First-principles data

| compound | space group | method | result |
|---|---|---|---|
| TiTaMoCo | F-43m | r²SCAN | N(EF) with SOC 0.36 per eV per atom |
| Mo2GeC | P63/mmc | r²SCAN | volume 13.3 Å3/atom |